First-principles data

HISS run on YAl, (001) slab, about 11 Å thick, with silicon in place of the outermost aluminum finished: computed energy gap = 0.00 eV
DFT-HSE06 run on trigonal Y₃AsS₂(11-20) (P-3m1), 5.9 Å thick finished: computed energy gap = 0.00 eV
DFT-HSE06 run on tetragonal In₂GeSTe₂(1 1 0) (I4mm), 11.8 Å thick finished: computed energy gap = 0.00 eV
DFT-HSE06 run on hexagonal FeIrGa(10-10) (P-62m), 16.4 Å thick finished: computed energy gap = 0.00 eV